Ba3Ge4Te (space group I4/mcm)
functional: evGW0
calculated band gap E_g: 1.20 eV

tetragonal MgCdSn2As4 (space group I-4)
functional: HSEsol
calculated minimum direct band gap: 0.82 eV
calculated electronic band gap E_g with SOC included: 0.73 eV
ρ_calc: 5.14 g/cc
energy relative to competing phases: 0 meV per atom

tetragonal SrWO4 (strontium tungstate) (space group P4/nbm)
functional: r²SCAN
bulk modulus B: 72 GPa
lab value: SrWO4 (I41/a): bulk modulus 64 GPa

rhombohedral SnSe (tin selenide) (space group R3m)
functional: r2SCAN+rVV10
ρ_calc: 6.07 g/cc
energy relative to competing phases: 40 meV per atom
cohesion energy: 3.52 eV per atom
lab value: SnSe (Pnma): density 6.18 g/cm³ (theoretical (fully dense) density), cohesive energy 619 kJ/mol (heats of formation)

monoclinic Hf6CN5 (space group C2/m)
functional: r²SCAN
net magnetization: 0.00 μB per atom

monoclinic TiAl2 (20-1) (space group C2/m)
functional: GGA-PBEsol
WF: 4.31 eV

CsZn4Ga5Te3Se3S6 (space group P1), (100) surface
functional: r2SCAN+rVV10
specific surface energy: 0.59 J/m^2

trigonal Rb2O (rubidium oxide) (space group P-3m1), (0001)-oriented surface
functional: r2SCAN+rVV10
specific surface energy: 0.08 J/m^2

orthorhombic KMn2F5 (space group Cmmm)
functional: r2SCAN+U
cell volume per atom: 14.5 A^3/atom

Ta2C (space group P-3m1), (10-10) surface
functional: GGA-PBEsol
specific surface energy: 3.14 J/m^2

triclinic CdAl12Sn5O24 (100) (space group P1)
functional: r²SCAN
remark: may be polar
specific surface energy: 1.01 J/m^2

monoclinic LiAgAu2Ti2O6 (space group C2/m)
functional: r²SCAN
shear modulus μ: 47 GPa
tensile modulus: 126 GPa